Formula; Symmetry; Theory; Result
In8Ga3Sn4; P-4m2, tetragonal; r²SCAN; DOS at the Fermi level (SOC included) 0.42 per eV per atom
Ca8Bi5Sb; I-4, tetragonal; r2SCAN+rVV10; DOS at the Fermi level (SOC included) 0.39 per eV per atom
RhPtAl2; I4/mmm, tetragonal; r²SCAN; "DOS at the Fermi level (SOC included) 0.25 per eV per atom; E_coh (SOC) 5.46 eV per atom"
SrAgTe2S4; I-42m, tetragonal; r²SCAN; DOS at the Fermi level (SOC included) 0.23 per eV per atom